Task: estimate the optB86b-vdW on r2SCAN geometries result for vacancy-mediated Mo self-diffusion in dimolybdenum nitride (I4₁/amd) (native-atom diffusion, not impurity diffusion) (remark: not checked against measurements; the host's order may not be its lowest; the perfect host can distort, which makes this less sure; a lower path may be missing; activation energies built on it missed their lab check).
Answer: activation energy for migration in the [100] direction 2.44 eV and upper bound on the migration barrier for three-dimensional diffusion 2.46 eV

Q: What does RPBE on r2SCAN geometries give for vacancy-mediated Mo diffusion in Al1 N1 Ti2 (P6₃/mmc) (substituting for Al, as a complex with a vacant Al site) (remark: not checked against measurements; activation energies built on it missed their lab check)?
A: The migration energy in the (001) plane is 0.88 eV and the peak energy of the highest impurity–vacancy exchange step, measured from the most strongly bound impurity–vacancy pair is 0.88 eV.

Task: estimate the r²SCAN result for interstitial vanadium diffusion in α-quartz silica (path: the lowest for long-range travel along one line, charge +2) (remark: not checked against measurements).
Answer: E_m 0.55 eV and pressure derivative of the migration barrier, dE_m/dP -1.1 Å3

Task: estimate the PBEsol result for diffusion of the Al self-interstitial along the metastable form of the coincidence interface of NiAl(110) with N-terminated wurtzite AlN(000-1) (8:11 coincidence cell, rotation angle 12.4°, AlN strained by 3.7% and -2.7%) (remark: the same calculation in r2SCAN missed its lab check; an idealized interface; the defect's lowest form includes an antisite, and might come apart; a path might leave an antisite behind; the clean interface may be only metastable).
Answer: energy barrier to migration along [11̄0] 1.52 eV